DFT results

According to r2SCAN, In substituting for Hg in HgZnSe2 in I-42d (1 in 10) has a substitution energy of -0.25 eV. According to SCAN, Cd substituting for Mo in Mo3Se4 in R-3 (1 in 12) (remark: doubtful: it includes the strain energy of another functional's geometry) has a substitution energy of 1.74 eV.